{"compound": "rhombohedral Pb2SnTe4Zn", "space_group": "R-3m", "method": "hybrid DFT (HSE06)", "remark": "doubtful: it includes the strain energy of another functional's geometry", "energy of formation [eV per atom]": -0.3}
{"compound": "orthorhombic PoSZr", "space_group": "Pnma", "system": "+1% uniaxial strain along [100]", "method": "DFT (LDA)", "volume [Å³ per atom]": 26}
{"compound": "tetragonal CaGe2IrMn", "space_group": "I-4m2", "method": "BEEF-vdW", "density of states within about 0.2 eV of the Fermi level [states/eV per atom]": 0.357, "spin polarisation near the Fermi level [%]": 1.68, "largest spin moment on one atom [μB]": 2.847, "magnetocrystalline anisotropy (positive for an easy axis) [meV/atom]": 0.405, "magnetocrystalline anisotropy per volume (positive for an easy axis) [MJ/m³]": 3.568, "orbital moment of the most magnetic element [μB]": 0.064}
{"compound": "Sr2PdCd", "space_group": "P4/mmm", "method": "vdW-DF2", "computed band gap [eV]": 0.0}
{"compound": "Zr5W3", "space_group": "P4/mmm", "method": "DFT (PBEsol)", "density of states within about 0.2 eV of the Fermi level [states/eV per atom]": 1.474}
{"compound": "hexagonal FePb", "space_group": "P6/mmm", "system": "spins parallel", "method": "DFT (PBEsol)", "volume [Å³ per atom]": 19}
{"compound": "ScZr4TiGe4", "space_group": "P4/m", "method": "DFT (r2SCAN)", "bulk modulus [GPa]": 127}
{"compound": "tetragonal AlHf2NbO8", "space_group": "I-4m2", "system": "-1.6% biaxial strain in the (001) plane", "method": "hybrid DFT (HSE06)", "lattice constant a [Å]": 6.594, "lattice constant c [Å]": 6.451, "density [g/cm³]": 7.161, "mean distance to the nearest neighbour [Å]": 1.827, "shortest distance from O to its first shell of neighbours [Å]": 1.757, "longest distance from O to its first shell of neighbours [Å]": 1.806}